crystal & space group & method & result \\
\hline
W3MoCu2Co10 & P4/mmm & PET-OMat-S (machine-learned potential) & elastic constant C44 158.0 GPa; Poisson's ratio (Hill average) 0.292; longitudinal speed of sound in a polycrystal 5.707 km/s; transverse speed of sound in a polycrystal 3.094 km/s; elastic Debye temperature 451.0 K \\
Sr2AsI & R-3m & r²SCAN & calculated smallest direct gap 1.961 eV \\